Computed values

[hybrid DFT (HSE06)] Sr3SbBO3 (P63/mmc): calculated band-gap energy = 2.93 eV
[r²SCAN+rVV10] cubic Al5AgO8(311) surface (No. 216) (remark: may be polar): surface energy γ = 1.19 J/m2